First-principles data

crystal & symmetry & functional & density [g/cm3] & energy relative to the most stable decomposition products [meV/atom] & cohesive energy per atom [eV/atom] \\
\hline
KTlAg2S2 & Pm & r2SCAN+rVV10 & 5.70 & 46 & 3.14 \\